Computed values

Compound; Symmetry; Theory; Result; experimental value
CsTlSn₂Te₆; P1; r²SCAN+rVV10; computed band gap 1.01 eV; -
Ti7SnH2; Fm-3m; r²SCAN; "density 5.32 g/cm³; energy above competing phases 46 meV/atom; cohesive energy 4.33 eV/atom; states at Fermi level 1.01 per eV per atom"; -
kesterite Cu₂ZnSiTe₄; -; r²SCAN; net moment 0.00 μB/atom; -
CdTe; P6₄22; PBE; energy of formation -0.36 eV/atom; CdTe (F-43m): formation enthalpy = -92.5 kJ/mol (single crystal, 298 K)